Computed values

When Rb interstitial in a-Al2O3 (charge +1, mean over cells) is calculated with r2SCAN (remark: a learned potential made the glass), the Bader net charge q_B of Rb at the top of the migration barrier is 0.78 e, the total magnetisation at the diffusion saddle point is 0 Bohr magnetons, the first-neighbor distance of Rb at the saddle point for migration is 2.40 angstrom and the strain energy of the amorphous host at the migration saddle point is 4.17 eV.